| crystal | symmetry | system | method | remark | result | experimental value |
|---|---|---|---|---|---|---|
| rhombohedral ScAlGa2N4 | R3m | +1.6% biaxial strain in (0001), no Poisson relaxation | PBE | without LO-TO splitting | ω_max(Γ) 663 1/cm | - |
| trigonal SnSi3Ge4 | P3m1 | - | PBEsol | - | DOS near EF (about ±0.2 eV) 0.047 states/eV per atom | - |
| cubic TaCu | Pm-3m | - | vdW-DF2 | - | structural energy difference relative to the P63/mmc form -400.4 meV atom⁻¹ | - |
| wurtzite GaN | - | - | PBEsol | - | mass per unit volume 6.113 g cm⁻³; average nearest-neighbour interatomic distance 1.946 Å; length of lattice vector a 3.183 Å; c-axis length 5.185 Å; ⟨dNN⟩ (Ga site, 4-fold coordination) 1.948 Å | density 6.15 g/cm³ (wurtzite), a = 3.189, c = 5.186 Å (hexagonal) |